First-principles data

crystal; symmetry; functional; electronic density of states near the Fermi level (within about 0.2 eV) [states/eV per atom]; mean Fermi speed [10⁵ m/s]
Ba₂ZnGe; Fm3̄m, no. 225; PBEsol; 0.152; 4.549